First-principles data

M'-YTaO4 in P2/c, Mo substituting for Ta, 1 in 4 by DD-RSH-CAM => calculated energy separation between the highest filled and lowest empty states 3.617 eV, total spin moment per cell 1 Bohr magnetons
Pb2SnSe3 in P2/m, #10 by mBEEF (remark: doubtful: the cell isn't fully relaxed) => calculated energy separation between the highest filled and lowest empty states 0.110 eV
SrSn2 in P-3m1, #164, Bi(Sn), 1 of 18 replaced by hybrid DFT (HSE06) => calculated energy separation between the highest filled and lowest empty states 0.000 eV
AlB2P3 in P3m1, #156, Se(P) (site 4 of 6), 1 of 18 replaced by vdW-DF-C09 => calculated energy separation between the highest filled and lowest empty states 0.000 eV
MgCdZn2O4 in I-4m2, Hg substituting for Cd, 1 in 5 by DFT (LDA) => calculated energy separation between the highest filled and lowest empty states 0.000 eV
GeAl2O4 in Ama2, #40, Cd(Al), 1 of 12 replaced by PBE0 => calculated energy separation between the highest filled and lowest empty states 2.814 eV, total spin moment per cell 1 Bohr magnetons, largest atomic spin magnetic moment 0.193 Bohr magnetons
SrMg2N2 in P4mm, #99, neutral N(i), cell size N_atoms = 30 by PBEsol+D3 => calculated energy separation between the highest filled and lowest empty states 0.325 eV
ilmenite cadmium metastannate in R-3, #148, Er(Cd), 1 of 8 replaced by DD-PBE0 => calculated energy separation between the highest filled and lowest empty states 0.000 eV
BaCe2ZnS5 in I4/mcm, #140 by hybrid DFT (HSE06) => calculated energy separation between the highest filled and lowest empty states 1.615 eV, largest atomic spin magnetic moment 0.963 Bohr magnetons
antiperovskite Ba3SnO, La(Ba), 16.7% La-doped by DFT (PBEsol) => calculated energy separation between the highest filled and lowest empty states 0.000 eV
TaMnFeSn in F-43m, #216, neutral Fe(Sn), cell size N_atoms = 32 by DFT (r2SCAN) (remark: doubtful: the moment doesn't fit the electron count, so bands are partly filled on this k-mesh) => calculated energy separation between the highest filled and lowest empty states 0.000 eV
CdSn5Te6 in C2/m, #12, Sb(Sn) (site 1 of 3), 1 of 15 replaced by DFT (PBEsol) => calculated energy separation between the highest filled and lowest empty states 0.000 eV
Ga6TeSe5 in P3m1, #156, Fe(Ga) (site 1 of 6), 1 of 18 replaced by rVV10 (remark: doubtful: the moment doesn't fit the electron count, so bands are partly filled on this k-mesh) => calculated energy separation between the highest filled and lowest empty states 0.000 eV
WMoSSe2Te in P3m1, #156 by HSE06+D3(BJ) => calculated energy separation between the highest filled and lowest empty states 0.057 eV
BaCaGeS4 in P21/m, N substituting for S (site 1 of 3), 1 in 16 by LAK => calculated energy separation between the highest filled and lowest empty states 1.461 eV
delafossite silver aluminate in R-3m, #166, vanadium substitutional on Ag, 1 of 7 replaced by DSH => calculated energy separation between the highest filled and lowest empty states 1.211 eV, total spin moment per cell 4 Bohr magnetons, largest atomic spin magnetic moment 2.885 Bohr magnetons
MgCd2SnO4 in Amm2, #38 by DSH => calculated energy separation between the highest filled and lowest empty states 1.542 eV
InAl4AsSb4 in R3m, #160, neutral Al(As), cell size N_atoms = 70 by DFT (LDA) (remark: doubtful: the moment doesn't fit the electron count, so bands are partly filled on this k-mesh) => calculated energy separation between the highest filled and lowest empty states 0.000 eV
BaCuBi in P63/mmc, #194, neutral V(Ba), cell size N_atoms = 24 by DFT (r2SCAN) => calculated energy separation between the highest filled and lowest empty states 0.000 eV
weberite-type Na2Te2O7, Ag(Na) (site 1 of 2), 1 of 8 replaced by HSEsol => calculated energy separation between the highest filled and lowest empty states 1.118 eV, total spin moment per cell 0.000 Bohr magnetons, largest atomic spin magnetic moment 0.000 Bohr magnetons
SnGe6Si in P3m1 by DFT (LDA) => calculated energy separation between the highest filled and lowest empty states 0.000 eV
CaIrO3-type magnesium metagermanate, P(Mg), 1 of 6 replaced by B1WC => calculated energy separation between the highest filled and lowest empty states 1.149 eV, total spin moment per cell 0.999 Bohr magnetons, largest atomic spin magnetic moment 0.345 Bohr magnetons
CdSnPSb in I212121, #24, vanadium substitutional on Sn, 1 of 8 replaced by rMS-RPBEl => calculated energy separation between the highest filled and lowest empty states 0.000 eV
Mo2S2SeTe in R3m, #160, P(S) (site 2 of 2), 12.5% P-doped by DFT (LDA) => calculated energy separation between the highest filled and lowest empty states 0.000 eV
InSbGeTe4 in R3m, #160, neutral Sb(Te) (next to 3 Ge and 3 Sb), cell size N_atoms = 28 by DFT (LDA) => calculated energy separation between the highest filled and lowest empty states 0.000 eV
Hf2ZrPd4Si4 in C2/m, neutral Pd interstitial, 33-atom cell by hybrid DFT (HSE06) => calculated energy separation between the highest filled and lowest empty states 0.000 eV
thortveitite-type scandium disilicate, Ru(Si), 1 of 8 replaced by r2SCAN+D3(BJ) => calculated energy separation between the highest filled and lowest empty states 1.391 eV
pilsenite (Bi4Te3), Sb(Bi) (6-fold site), 25% Sb-doped by hybrid DFT (HSE06) (remark: doubtful: the k-points may have missed a band edge, or a crossing of bands) => calculated energy separation between the highest filled and lowest empty states 0.068 eV
Ga2AsSb in Cm, #8 by hybrid DFT (HSE06) => calculated energy separation between the highest filled and lowest empty states 0.153 eV
ZnO (zinc oxide) in R3m, #160, N(O) (site 3 of 4), 25% N-doped by DD-r2SCANH => calculated energy separation between the highest filled and lowest empty states 0.000 eV
alpha-cristobalite silica in P41212, #92, neutral V(Si), cell size N_atoms = 24 by GW (G0W0@r2SCAN) => calculated energy separation between the highest filled and lowest empty states 3.208 eV
beta-yttrium disilicate in C2/m, #12, Ru(Si), 10% Ru-doped by optB88-vdW => calculated energy separation between the highest filled and lowest empty states 1.246 eV